Computed values

At the r2SCAN+rVV10//rev-vdW-DF2 level, the reaction CCCH2CH2C(O)O* + O* → CCCH2CHC(O)O* + OH* on Ir(100) (remark: not checked against measurements) shows a ΔE_rxn (species adsorbed separately) of -0.18 eV.

According to optB88-vdW//rev-vdW-DF2, the surface dissociation step Al(CH₃)₂F* + * → Al(CH₃)₂* + F* on Al/Ru-terminated RuAl(110) (remark: this method puts whole depositions too far uphill) has a ΔE_rxn (species adsorbed separately) of 0.59 eV.

According to optB88-vdW//rev-vdW-DF2, the reaction CF3C(O)2CC(CF3)O* → CF3C(O)CC(CF3)O* + O* on Rh(100) (remark: not checked against measurements) has a ΔE_rxn (species adsorbed separately) of -0.85 eV.

According to RPBE//rev-vdW-DF2, the bond scission of adsorbed Ni(PF₃)₄ that gives Ni(PF₃)₃* and PF₃* on the Al-terminated (100) surface of NiAl (remark: this method puts whole depositions too far uphill) has a ΔE_rxn (species adsorbed separately) of -1.95 eV.